Calculated properties

Within DFT (PBEsol), MnNb$_{36}$Si$_{23}$ (Pmm2) is found to have a net magnetic moment μ of 0.0 μB per atom. Al$_{8}$Ga$_{3}$P$_{12}$Sc (P1) was studied in B3LYP, where its cell volume per atom equals 22 Å^3/atom. Within r2SCAN, against HSE06's band edges, the Pd interstitial in sinoite (N$_{2}$OSi$_{2}$) is found to have a depth of the donor charge transition level from the CBM of 4.07 eV, an acceptor level above the VBM of 5.37 eV and a deepest defect level measured from the nearest band edge of 2.53 eV. A (110) slab of Bi$_{12}$LaNi$_{4}$ (Im-3) (nonmagnetic calculation) was studied in r2SCAN+rVV10, where its specific surface energy equals 0.6 J/m^2.